Computed values

## CuAl2(110) [I4/mcm]/Ba2SnO4(001) [I4/mmm] junction
r2SCAN+rVV10 results
shortest nearest-neighbour distance across the interface: 1.84 Å
interfacial dipole shift: 3.36 eV

## VN(100) [Fm-3m]/InGaSb2(001) [P-4m2] [zincblende (100)] junction
r2SCAN+rVV10 results
shortest nearest-neighbour distance across the interface: 2.29 Å
interfacial dipole shift: -0.72 eV

## CuAl2(110) [I4/mcm]/MoTe2(0001) [P6_3/mmc] junction
r2SCAN+rVV10 results
shortest nearest-neighbour distance across the interface: 2.86 Å
interfacial dipole shift: 0.21 eV

## YSi2(10-10) [P6/mmm]/LaSF(001) [P4/nmm] junction
r2SCAN+rVV10 results
shortest nearest-neighbour distance across the interface: 2.87 Å
interfacial dipole shift: -0.09 eV

## Ti2AlC(0001) [P6_3/mmc]/YNbO4(010) [C2/c] junction
r2SCAN+rVV10 results
shortest nearest-neighbour distance across the interface: 2.02 Å
interfacial dipole shift: 0.66 eV

## Ta2C(01-11) [P-3m1]/CuAlO2(01-12) [R-3m] junction
r2SCAN+rVV10 results
shortest nearest-neighbour distance across the interface: 2.05 Å
interfacial dipole shift: 0.82 eV

## Mo3Si(111) [Pm-3n]/InSe(0001) [P-6m2] junction
r2SCAN+rVV10 results
shortest nearest-neighbour distance across the interface: 2.58 Å
interfacial dipole shift: -0.24 eV

## MnAl(001) [P4/mmm]/ScAl3N4(010) [Cm] [wurtzite (11-20)] junction
r2SCAN+rVV10 results
shortest nearest-neighbour distance across the interface: 1.95 Å